Simulation summary

With r2SCAN on HSE06 geometries, we obtain for C on the B site in h-boron nitride (at the measured lattice, charge 0, spin 1/2, about C3v symmetry, nucleus: B with 3 N at 1.44 Å, 4.34 Å from the atom with the most spin, mean of 3 alike) (remark: in a test radical the isotropic part was over 25% off the all-electron value) an isotropic ¹¹B hyperfine coupling constant of 0.33 MHz and a dipolar hyperfine coupling T of ¹¹B (A∥ = a_iso + 2T) of -0.41 MHz.